Simulation summary

* Zn₂La (Fd3̄m, no. 227), neutral V_{Zn} center, 24-site supercell, μ_Zn at the Zn-rich limit: PBEsol (remark: doubtful: it includes the strain energy of another functional's geometry) defect formation enthalpy ΔHf 1.5 eV
* In₂GaAlS₆ (R3, no. 146), neutral V_{In} center (site 2 of 2), 30-atom simulation cell, with respect to the elemental phases: PBEsol defect formation enthalpy ΔHf 5.0 eV
* TaMoS₄ (P6̄m2, no. 187), neutral Ta_{Mo} center, 24-atom simulation cell, with respect to the elemental phases: PBE+D3(BJ) defect formation enthalpy ΔHf -0.5 eV
* hafnium(IV) silicate (Cmmm, no. 65), neutral V_{O} center (next to 2 Si), 24-atom simulation cell, with respect to the elemental phases: PBE (remark: doubtful) defect formation enthalpy ΔHf 5.0 eV
* WMoSeTe₃ (P3m1, no. 156), neutral Mo_{Te} center (site 1 of 3), 24-atom simulation cell, with respect to the elemental phases: PET-OMAD-S (machine-learned potential) (remark: doubtful: it includes the strain energy of another functional's geometry) defect formation enthalpy ΔHf 4.0 eV
* zinc metasilicate (R32, no. 155), neutral Si_{Zn} center, 40-atom simulation cell, with respect to the elemental phases: PBE+D3(BJ) (remark: doubtful: it includes the strain energy of another functional's geometry) defect formation enthalpy ΔHf 1.7 eV
* MgZnO₂ (R3̄m, no. 166), neutral V_{Zn} center, 32-atom simulation cell, with respect to the elemental phases: SevenNet-0 (machine-learned potential) defect formation enthalpy ΔHf 4.4 eV
* Ti₂CSn MAX phase (P6₃/mmc, no. 194), neutral V_{Sn} center, (0001) biaxial strain ε = +1.6% (indexed on the ordered crystal's axes), 32 atoms per cell, elemental reference states: PBEsol defect formation enthalpy ΔHf 2.1 eV
* GaAlO3 (R3c), neutral Al-on-Ga antisite, 40-atom cell, from the pure elements: revPBE (remark: doubtful: it includes the strain energy of another functional's geometry) defect formation enthalpy ΔHf -3.0 eV
* spinel magnesium indate (Fd3̄m, no. 227), neutral V_{O} center, 28-atom simulation cell, with respect to the elemental phases: r2SCAN+D4 defect formation enthalpy ΔHf 4.9 eV
* indium sesquioxide (Pbcn, no. 60), neutral Liᵢ center, 40-site supercell, μ_O at the O-rich limit: r2SCAN+rVV10 defect formation enthalpy ΔHf 0.4 eV
* Ge2SiN4 (Cc), neutral Ge-on-Si antisite, 28-atom cell, from the pure elements: SevenNet-l3i5 (machine-learned potential) defect formation enthalpy ΔHf 2.3 eV